First-principles data

Formula, Functional, Remark, Minimum energy thermochemically required for the reaction at 0 K [eV]
polar dissociation of an isolated MoH4 molecule by electron impact to isomerized MoH3⁺ and H⁻, CCSD(T)//ωB97X-D3(BJ), not checked against measurements, 9.21
O⁻ production by DEA to gas-phase NbOBr with NbBr as the neutral fragment, ωB97M-V//ωB97X-D3(BJ), not checked against measurements, 5.95